Relaxed structures from a DFT study of Ti on C's site at the 30° Shockley partial in C (Fd-3m)

They can include metastable forms and reference structures, such as a clean host or a free molecule. Learned potentials proposed many of the starting structures, and made any amorphous part.

The defect in the dipole's cell (C575Ti, charge +1, net moment 1 μB), relaxed in r2SCAN:
576
Lattice="13.4648 -12.3769 0.6472 12.7765 12.3769 -0.4994 0 0 10.0687" pbc="T T T"
C 7.856 5.913 -0.178
C 10.812 3.85 -0.055
C 16.617 4.386 -0.066
C 12.255 5.908 -0.054
C 16.608 5.917 -0.08
C 9.33 6.422 -0.113
C 18.052 6.437 -0.122
C 9.345 7.97 -0.1
C 9.401 1.782 -0.021
C 13.773 1.801 0.019
C 10.847 2.309 -0.014
C 15.208 2.323 -0.001
C 15.178 3.862 -0.036
C 12.265 4.367 -0.042
C 13.709 6.422 -0.048
C 13.718 7.962 -0.036
C 10.818 8.484 -0.049
C 15.168 8.473 -0.043
C 10.856 10.03 -0.004
C 15.192 10.011 -0.008
C 12.329 10.546 0.026
C 8.115 -0.291 0.136
C 12.396 -0.261 0.09
C 9.507 0.238 0.079
C 13.828 0.257 0.073
C 8.141 -1.852 0.209
C 16.843 -1.789 0.179
Ti 20.766 -0.234 0.215
C 18.372 -4.377 0.308
C 6.735 -3.938 0.316
C 6.734 -2.453 0.306
C 5.278 -4.425 0.378
C 19.842 -3.867 0.373
C 19.84 -2.315 0.365
C 21.411 -1.971 0.54
C 3.85 -1.858 0.469
C 3.884 -0.28 0.56
C 2.504 0.252 0.622
C 2.628 1.816 0.741
C 25.879 -0.262 0.76
C 24.462 0.271 0.787
C 4.129 2.317 0.805
C 4.16 3.862 0.865
C 21.669 2.387 1.01
C 21.682 3.915 1.014
C 5.642 4.356 0.979
C 7.12 6.438 1.045
C 8.606 3.841 1.14
C 18.783 4.421 1.125
C 18.779 5.938 1.114
C 6.025 -0.435 1.203
C 7.182 1.745 1.156
C 20.216 1.931 1.176
C 8.637 2.294 1.189
C 17.367 2.348 1.224
C 13.001 3.855 1.228
C 17.346 3.885 1.183
C 10.07 4.362 1.179
C 14.446 4.372 1.22
C 10.062 5.909 1.166
C 14.436 5.91 1.208
C 11.525 6.424 1.198
C 15.882 6.425 1.19
C 11.537 7.969 1.212
C 15.887 7.957 1.196
C 13 8.48 1.231
C 14.572 -0.256 1.342
C 11.656 0.252 1.338
C 15.999 0.269 1.323
C 11.592 1.794 1.271
C 15.942 1.814 1.262
C 13.034 2.314 1.264
C 13.033 10.024 1.272
C 14.491 10.538 1.277
C 11.751 -10.537 1.382
C 13.208 -10.025 1.385
C 13.24 -8.482 1.43
C 14.702 -7.973 1.447
C 13.233 -3.858 1.445
C 13.198 -2.318 1.413
C 10.287 -1.814 1.422
C 14.641 -1.8 1.406
C 10.226 -0.271 1.364
C 18.838 -0.195 1.398
C 7.346 0.203 1.353
C 10.352 -7.955 1.474
C 10.353 -6.423 1.484
C 14.712 -6.429 1.467
C 11.801 -5.91 1.463
C 16.175 -5.921 1.499
C 11.787 -4.373 1.455
C 16.165 -4.373 1.49
C 8.885 -3.879 1.5
C 17.628 -3.855 1.531
C 8.86 -2.343 1.468
C 17.593 -2.306 1.489
C 19.055 -1.766 1.538
C 19.116 -6.457 1.621
C 7.454 -5.931 1.566
C 7.449 -4.412 1.56
C 6.008 -1.907 1.552
C 20.594 -4.376 1.689
C 4.555 -3.913 1.66
C 4.571 -2.391 1.673
C 22.082 -3.884 1.799
C 22.112 -2.325 1.841
C 4.737 0.214 1.794
C 20.083 0.522 1.765
C 23.596 -1.81 1.901
C 1.783 -0.27 1.861
C 0.364 0.261 1.895
C 23.687 -0.244 2.005
C 4.864 1.765 2.059
C 22.339 0.367 2.178
C 22.386 1.877 2.225
C 6.384 2.246 2.304
C 6.384 3.822 2.287
C 20.956 4.434 2.303
C 7.856 5.914 2.341
C 19.483 2.488 2.417
C 19.493 3.962 2.377
C 7.857 4.352 2.357
C 16.608 5.919 2.437
C 9.328 6.425 2.406
C 18.054 6.438 2.396
C 9.34 7.977 2.421
C 9.393 1.781 2.499
C 13.774 1.801 2.536
C 18.073 1.866 2.495
C 10.844 2.307 2.504
C 15.208 2.323 2.517
C 10.811 3.849 2.462
C 15.178 3.863 2.481
C 12.265 4.367 2.475
C 16.617 4.388 2.452
C 12.255 5.909 2.463
C 13.71 6.423 2.469
C 13.72 7.964 2.48
C 10.812 8.49 2.468
C 15.173 8.475 2.473
C 10.845 10.039 2.513
C 15.204 10.016 2.506
C 12.32 10.549 2.543
C 13.912 -10.549 2.629
C 12.402 -0.261 2.607
C 16.699 -0.244 2.618
C 9.468 0.24 2.61
C 13.833 0.258 2.59
C 18.071 0.293 2.595
C 11.049 -10 2.675
C 15.386 -10.035 2.654
C 11.071 -8.467 2.712
C 15.423 -8.492 2.706
C 12.522 -7.961 2.701
C 12.528 -6.423 2.717
C 13.982 -5.913 2.721
C 9.616 -4.383 2.746
C 13.969 -4.372 2.714
C 11.056 -3.862 2.714
C 15.422 -3.859 2.727
C 11.024 -2.324 2.682
C 15.383 -2.317 2.691
C 8.118 -1.834 2.731
C 12.459 -1.804 2.66
C 16.826 -1.791 2.703
C 8.024 -0.3 2.664
C 16.898 -7.989 2.756
C 8.182 -6.429 2.801
C 16.909 -6.437 2.776
C 9.627 -5.913 2.757
C 18.381 -5.927 2.842
C 18.379 -4.363 2.828
C 6.715 -3.895 2.837
C 6.7 -2.351 2.827
C 5.275 -4.415 2.896
C 19.856 -3.835 2.896
C 19.857 -2.259 2.881
C 3.885 -1.857 2.982
C 21.388 -1.762 3.091
C 3.99 -0.3 3.063
C 2.551 0.247 3.12
C 25.861 -0.261 3.277
C 21.561 -0.195 3.335
C 24.438 0.277 3.317
C 20.223 0.469 3.273
C 2.64 1.811 3.252
C 4.134 2.309 3.316
C 4.163 3.86 3.378
C 21.669 2.423 3.516
C 21.683 3.933 3.535
C 5.644 4.356 3.494
C 20.237 1.947 3.602
C 18.777 5.944 3.643
C 7.12 6.443 3.561
C 7.16 1.737 3.683
C 8.631 2.288 3.708
C 17.359 2.353 3.749
C 8.603 3.838 3.657
C 13.001 3.855 3.745
C 17.342 3.89 3.71
C 10.068 4.36 3.696
C 14.446 4.373 3.737
C 18.778 4.431 3.657
C 10.061 5.908 3.682
C 14.435 5.91 3.725
C 11.525 6.423 3.713
C 15.881 6.425 3.707
C 11.538 7.969 3.727
C 15.886 7.955 3.715
C 13.001 8.48 3.746
C 18.932 -0.198 3.821
C 11.66 0.252 3.848
C 11.593 1.794 3.786
C 15.936 1.816 3.788
C 13.034 2.314 3.781
C 13.035 10.024 3.783
C 14.495 10.538 3.787
C 11.745 -10.536 3.905
C 13.205 -10.024 3.904
C 13.238 -8.481 3.948
C 13.197 -2.318 3.932
C 10.288 -1.814 3.933
C 14.637 -1.8 3.927
C 10.233 -0.27 3.872
C 14.563 -0.256 3.872
C 7.27 0.202 3.938
C 15.983 0.268 3.855
C 14.701 -7.972 3.965
C 10.352 -7.948 3.992
C 10.354 -6.419 4.002
C 14.712 -6.428 3.985
C 11.801 -5.908 3.981
C 16.176 -5.918 4.016
C 11.787 -4.372 3.973
C 16.167 -4.37 4.007
C 8.886 -3.879 4.011
C 13.233 -3.858 3.963
C 17.632 -3.847 4.047
C 8.862 -2.343 3.979
C 17.6 -2.296 4.003
C 19.07 -1.741 4.032
C 19.117 -6.454 4.136
C 7.454 -5.929 4.077
C 7.449 -4.412 4.068
C 20.593 -4.364 4.202
C 4.551 -3.916 4.182
C 4.561 -2.398 4.209
C 5.983 -1.904 4.162
C 22.074 -3.866 4.309
C 22.103 -2.31 4.362
C 23.599 -1.812 4.43
C 1.795 -0.271 4.363
C 4.659 0.22 4.376
C 0.374 0.261 4.397
C 5.97 -0.432 4.525
C 23.691 -0.247 4.562
C 22.255 0.306 4.635
C 4.843 1.775 4.587
C 22.356 1.866 4.724
C 6.377 2.258 4.824
C 6.381 3.825 4.804
C 20.957 4.431 4.821
C 19.525 2.378 4.908
C 19.513 3.916 4.889
C 7.857 4.353 4.873
C 7.856 5.915 4.855
C 9.328 6.426 4.918
C 18.051 6.441 4.915
C 9.342 7.979 4.931
C 9.401 1.782 5.013
C 18.108 1.843 4.997
C 10.847 2.308 5.02
C 15.204 2.324 5.036
C 10.813 3.849 4.978
C 15.176 3.864 5
C 12.266 4.367 4.991
C 16.614 4.39 4.971
C 12.256 5.908 4.979
C 16.606 5.92 4.956
C 13.709 6.422 4.985
C 13.719 7.962 4.997
C 10.818 8.485 4.982
C 15.169 8.473 4.99
C 10.858 10.029 5.028
C 15.193 10.011 5.024
C 13.918 -10.549 5.141
C 12.394 -0.261 5.127
C 16.754 -0.242 5.115
C 9.507 0.238 5.114
C 13.824 0.257 5.11
C 18.192 0.302 5.07
C 13.771 1.801 5.055
C 12.332 10.545 5.057
C 11.037 -10.012 5.192
C 15.39 -10.036 5.168
C 11.066 -8.471 5.229
C 15.425 -8.492 5.221
C 12.52 -7.964 5.218
C 12.527 -6.424 5.234
C 13.982 -5.913 5.238
C 13.97 -4.371 5.231
C 11.054 -3.862 5.232
C 15.424 -3.856 5.243
C 11.021 -2.323 5.2
C 15.388 -2.313 5.206
C 8.141 -1.852 5.244
C 12.456 -1.804 5.178
C 16.838 -1.787 5.214
C 8.115 -0.291 5.17
C 16.899 -7.99 5.271
C 8.179 -6.425 5.32
C 16.91 -6.437 5.292
C 9.626 -5.912 5.275
C 9.614 -4.381 5.264
C 18.379 -4.362 5.343
C 6.734 -2.452 5.34
C 18.381 -5.927 5.358
C 5.277 -4.423 5.414
C 6.734 -3.937 5.351
C 19.853 -3.832 5.41
C 19.851 -2.254 5.394
C 3.851 -1.858 5.501
C 21.376 -1.772 5.622
C 3.886 -0.28 5.591
C 2.507 0.252 5.652
C 25.886 -0.263 5.785
C 24.47 0.268 5.817
C 2.631 1.816 5.774
C 4.13 2.317 5.838
C 21.505 -0.215 5.884
C 4.161 3.863 5.898
C 21.67 2.4 6.031
C 21.682 3.922 6.05
C 5.643 4.356 6.011
C 7.12 6.44 6.075
C 6.025 -0.435 6.237
C 7.182 1.744 6.19
C 20.23 1.918 6.163
C 8.637 2.293 6.223
C 8.607 3.84 6.172
C 17.347 3.886 6.219
C 10.07 4.36 6.211
C 18.783 4.424 6.16
C 10.064 5.904 6.195
C 14.436 5.91 6.243
C 18.779 5.941 6.152
C 11.527 6.421 6.229
C 15.882 6.426 6.225
C 11.541 7.964 6.243
C 15.887 7.958 6.231
C 11.591 1.794 6.306
C 15.944 1.815 6.297
C 13.033 2.314 6.299
C 17.37 2.348 6.254
C 13.001 3.855 6.263
C 14.446 4.373 6.255
C 13.003 8.478 6.263
C 13.04 10.021 6.302
C 14.496 10.537 6.308
C 11.755 -10.538 6.414
C 13.211 -10.025 6.417
C 13.198 -2.317 6.448
C 14.64 -1.799 6.441
C 10.226 -0.271 6.399
C 14.573 -0.255 6.379
C 18.889 -0.205 6.362
C 7.346 0.203 6.388
C 11.656 0.252 6.374
C 16.003 0.27 6.356
C 13.241 -8.482 6.464
C 10.352 -7.953 6.509
C 14.703 -7.973 6.481
C 10.354 -6.421 6.519
C 14.712 -6.429 6.501
C 11.801 -5.909 6.498
C 16.176 -5.919 6.532
C 11.788 -4.372 6.49
C 16.166 -4.371 6.523
C 8.885 -3.878 6.535
C 13.234 -3.858 6.48
C 8.86 -2.342 6.503
C 17.596 -2.302 6.518
C 10.287 -1.814 6.457
C 19.054 -1.752 6.545
C 20.216 0.438 6.479
C 7.454 -5.928 6.602
C 7.449 -4.411 6.596
C 17.629 -3.851 6.562
C 6.007 -1.906 6.587
C 19.117 -6.455 6.653
C 20.596 -4.371 6.713
C 4.555 -3.912 6.695
C 4.571 -2.39 6.708
C 22.082 -3.881 6.818
C 4.737 0.214 6.828
C 22.119 -2.334 6.868
C 23.621 -1.825 6.938
C 1.792 -0.271 6.889
C 0.382 0.259 6.921
C 23.758 -0.258 7.05
C 22.378 0.284 7.09
C 4.864 1.765 7.093
C 22.399 1.864 7.221
C 6.384 2.246 7.338
C 6.384 3.82 7.32
C 20.959 4.431 7.334
C 19.503 2.458 7.411
C 19.502 3.945 7.402
C 7.857 4.35 7.39
C 7.857 5.91 7.37
C 9.332 6.416 7.431
C 18.054 6.437 7.432
C 9.348 7.957 7.44
C 9.392 1.781 7.533
C 18.095 1.856 7.511
C 10.844 2.307 7.539
C 10.811 3.849 7.496
C 15.18 3.863 7.516
C 12.265 4.367 7.509
C 16.619 4.386 7.486
C 12.256 5.908 7.497
C 16.609 5.918 7.473
C 13.71 6.423 7.503
C 13.721 7.963 7.514
C 10.821 8.477 7.498
C 15.174 8.475 7.508
C 10.863 10.021 7.544
C 15.206 10.016 7.54
C 12.403 -0.261 7.642
C 16.728 -0.241 7.639
C 9.467 0.24 7.645
C 13.835 0.258 7.625
C 18.121 0.296 7.576
C 13.776 1.801 7.571
C 15.211 2.323 7.551
C 12.336 10.542 7.574
C 13.92 -10.549 7.66
C 11.057 -10.011 7.702
C 15.389 -10.034 7.687
C 11.073 -8.471 7.744
C 15.425 -8.491 7.74
C 12.523 -7.963 7.734
C 13.97 -4.372 7.748
C 11.056 -3.862 7.749
C 11.025 -2.324 7.717
C 15.386 -2.315 7.723
C 12.46 -1.804 7.695
C 16.833 -1.789 7.73
C 8.023 -0.3 7.698
C 16.899 -7.989 7.79
C 8.183 -6.43 7.836
C 12.529 -6.423 7.751
C 16.91 -6.438 7.809
C 9.628 -5.913 7.791
C 13.983 -5.913 7.755
C 9.617 -4.383 7.781
C 15.424 -3.858 7.76
C 8.118 -1.833 7.765
C 18.381 -5.929 7.875
C 5.275 -4.415 7.932
C 18.379 -4.366 7.858
C 6.715 -3.895 7.872
C 19.858 -3.844 7.922
C 6.7 -2.351 7.862
C 19.862 -2.272 7.895
C 3.885 -1.857 8.017
C 21.413 -1.807 8.111
C 3.99 -0.3 8.099
C 2.553 0.247 8.155
C 20.295 0.438 8.175
C 25.896 -0.264 8.302
C 21.643 -0.23 8.284
C 24.499 0.263 8.329
C 2.641 1.811 8.286
C 4.134 2.309 8.351
C 4.163 3.859 8.412
C 21.69 2.403 8.524
C 5.643 4.353 8.527
C 20.268 1.91 8.582
C 21.689 3.922 8.56
C 7.119 6.434 8.592
C 7.16 1.737 8.718
C 8.63 2.288 8.743
C 8.602 3.837 8.691
C 17.348 3.883 8.74
C 10.069 4.36 8.73
C 18.785 4.416 8.685
C 10.063 5.906 8.716
C 18.781 5.936 8.674
C 11.526 6.421 8.748
C 15.881 6.424 8.742
C 15.886 7.955 8.75
C 18.958 -0.213 8.804
C 11.593 1.795 8.82
C 15.945 1.813 8.818
C 13.035 2.314 8.815
C 17.371 2.346 8.774
C 13.001 3.855 8.779
C 14.447 4.372 8.772
C 14.435 5.909 8.759
C 11.54 7.965 8.762
C 13.002 8.479 8.782
C 13.039 10.022 8.82
C 14.497 10.538 8.824
C 11.763 -10.541 8.931
C 13.213 -10.023 8.936
C 10.233 -0.27 8.906
C 14.573 -0.256 8.902
C 11.66 0.252 8.882
C 16.001 0.268 8.88
C 13.242 -8.481 8.981
C 10.356 -7.952 9.023
C 14.703 -7.972 8.999
C 10.355 -6.421 9.035
C 14.713 -6.428 9.019
C 11.802 -5.909 9.015
C 16.176 -5.919 9.05
C 11.788 -4.373 9.007
C 16.167 -4.371 9.04
C 8.886 -3.88 9.046
C 13.234 -3.858 8.997
C 8.862 -2.343 9.014
C 13.199 -2.317 8.966
C 17.598 -2.301 9.032
C 10.288 -1.814 8.968
C 14.641 -1.8 8.96
C 19.067 -1.761 9.039
C 7.269 0.202 8.973
C 7.455 -5.932 9.111
C 7.449 -4.413 9.102
C 17.632 -3.853 9.078
C 19.116 -6.459 9.169
C 20.595 -4.382 9.228
C 4.551 -3.916 9.217
C 4.561 -2.398 9.244
C 5.982 -1.904 9.197
C 22.092 -3.911 9.32
C 22.127 -2.387 9.372
C 1.797 -0.271 9.402
C 4.658 0.22 9.412
C 0.38 0.259 9.434
C 23.622 -1.832 9.453
C 22.433 0.315 9.526
C 5.969 -0.432 9.561
C 23.76 -0.263 9.558
C 4.843 1.775 9.622
C 22.389 1.85 9.731
C 6.38 3.825 9.84
C 6.377 2.258 9.859
C 19.529 2.353 9.942
C 19.521 3.901 9.917
C 7.856 4.352 9.909
C 20.962 4.418 9.85
C 18.111 1.839 10.029
C 16.761 -0.246 10.146
C 18.198 0.31 10.11
C 13.92 -10.549 10.176
C 11.052 -10.009 10.221
C 15.39 -10.036 10.203
C 11.021 -2.323 10.234
C 15.39 -2.314 10.24
C 12.457 -1.804 10.212
C 11.071 -8.471 10.261
C 15.425 -8.493 10.256
C 12.523 -7.963 10.252
C 16.898 -7.992 10.306
C 12.528 -6.424 10.268
C 16.908 -6.441 10.326
C 9.626 -5.915 10.308
C 13.983 -5.913 10.272
C 9.614 -4.383 10.298
C 13.97 -4.371 10.265
C 11.054 -3.863 10.266
C 15.425 -3.857 10.278
C 8.181 -6.432 10.352
C 18.377 -5.935 10.392
